Computed values

Formula	Space group	System	experimental value	Method	Remark	Result
Cs2SiTe3	No. 12	-	-	r2SCAN meta-GGA	-	calculated band gap 1.51 eV
YCd2AuSe4	No. 164	-	-	r2SCAN meta-GGA	-	static dielectric constant 10.3
YAg2ScF12	No. 2	-	-	r2SCAN meta-GGA	-	volume 14.3 Å³ per atom
AgPbTeI	No. 156	-	-	r2SCAN meta-GGA	-	density 6.67 g/cm³; energy above competing phases 45 meV/atom; cohesive energy 2.71 eV/atom
KInCl4	No. 88	-	-	an optimally tuned hybrid (PBE-based)	-	tuned share of exact exchange at short range 44.9 %; spread of the Wannier function that it's tuned on 1.36 Å²
Ca2PtAg	No. 225	-	-	r2SCAN meta-GGA	-	calculated band gap 0.00 eV
MgZr2S4	No. 10	-	-	DFT (PBEsol)	-	volume 19.4 Å³ per atom
LiPd2Ga2	No. 164	-	-	DFT (PBE)	-	formation energy -0.55 eV per atom
CuAsTe2	Cm	-	-	HSE06 hybrid DFT	-	formation energy 0.01 eV per atom
potassium tetrafluoroaluminate	No. 63	-	-	HSE06 hybrid DFT	-	calculated band gap 9.40 eV
YNi3Zn2	No. 191	-	-	r²SCAN+rVV10	-	energy above competing phases 15 meV/atom; states at Fermi level 0.51 per eV per atom
BaCdSbP	No. 129	wavelength: 633, thickness: 10	-	DFT (PBEsol)	-	chroma C* 6; share of sunlight that a flat surface absorbs 54 %; share of daylight that a film 10 nm thick passes 42 %; width of the hyperbolic range of photon energy 1.02 eV
ordered K0.5Na0.5Cl	No. 74	-	-	r2SCAN meta-GGA	-	formation energy -2.13 eV per atom
Li5Pd4Zn2Ga7	No. 164	-	-	r2SCAN meta-GGA	-	density 7.07 g/cm³; energy above competing phases 25 meV/atom; cohesive energy 3.10 eV/atom; states at Fermi level 0.25 per eV per atom
K2NbO3(OH)	No. 8	gap: HSE06, wavelength: 589, thickness: 500	-	r²SCAN with independent particles and HSE06's gap, where absorption reaches 1 per μm	by direct transitions alone, 0.77 eV above the indirect gap	photon energy at which absorption reaches 1 per μm 4.16 eV
NaLiRe2N4	No. 164	-	-	r2SCAN meta-GGA	-	magnetic moment 0.00 μB per atom
KCuSe	No. 194	-	-	r²SCAN+rVV10	-	lowest optical vibration 54 cm⁻¹; highest vibration at Γ, with the longitudinal shift 218 cm⁻¹; frequency of K in step with its own copies 125 cm⁻¹
Mg2PtSb	No. 216	-	-	r2SCAN meta-GGA	-	formation energy -0.24 eV per atom
Bi6TeO12	No. 148	temperature: 300	-	Boltzmann equation in PET-MAD, on a structure that the potential relaxed and DFT didn't	-	mean lattice thermal conductivity at 300 K by the Boltzmann equation in a learned potential 2.06 W/(m K); lattice thermal conductivity in its best direction at 300 K by the Boltzmann equation in a learned potential 3.07 W/(m K); mean lattice thermal conductivity with one isotope of each element at 300 K by the Boltzmann equation in a learned potential 2.06 W/(m K); mean width of the phonons, as a share of their frequency, at 300 K by the Boltzmann equation in a learned potential 3.7 %; share of the lattice thermal conductivity that is tunnelling between modes at 300 K by the Boltzmann equation in a learned potential 18 %; share of the heat-carrying phonons' scattering that is by four-phonon collisions at 300 K by the Boltzmann equation in a learned potential 9 %
Lu3Pd2CuAl3	No. 189	-	-	r²SCAN, for the best-conducting or the mean polarisation	-	energy of the lowest plasmon for the best-conducting or the mean polarisation 15.01 eV
D019 La3Al	-	-	density = 5.971 g/cm³ (hexagonal, X-ray density)	r2SCAN meta-GGA	-	density 5.95 g/cm³; energy above competing phases -26 meV/atom; cohesive energy 4.11 eV/atom; states at Fermi level 1.15 per eV per atom
LaPdSb2	No. 129	-	-	r2SCAN meta-GGA	-	phonon-limited resistivity at 300 K 104.6 μΩ cm
ZrGeSb	No. 129	-	-	r2SCAN meta-GGA	-	volume 21.2 Å³ per atom
SrPd2Si2	I4/mmm	-	-	DFT (PBEsol)	-	rise of the phonon-limited resistivity with temperature at 300 K 0.36 % per K
Na2BeTe2	Ibam	-	-	r²SCAN+rVV10	-	density 3.96 g/cm³; energy above competing phases 14 meV/atom; cohesive energy 3.06 eV/atom
Cs2KO(NO2)	No. 108	-	-	r²SCAN+rVV10	-	calculated band gap 0.08 eV
ordered NBr0.5Cl0.5	No. 160	-	-	r²SCAN+D4	-	calculated least direct gap 2.81 eV
RbBaInI4	No. 24	-	-	r²SCAN+rVV10	-	calculated band gap 3.14 eV
Li2Si7O15	No. 39	-	-	r²SCAN, of the electrons alone, at long wavelengths	-	birefringence 0.010; refractive index 1.525
α-NbPd3	-	-	-	r2SCAN meta-GGA	-	density 11.21 g/cm³; energy above competing phases -41 meV/atom; cohesive energy 5.12 eV/atom; states at Fermi level 0.46 per eV per atom
K2LiAlH6	No. 225	-	-	r2SCAN meta-GGA	-	volume 11.8 Å³ per atom
strontium nitride fluoride	No. 141	-	-	r2SCAN meta-GGA	without LO-TO splitting	highest zone-center phonon 396 cm⁻¹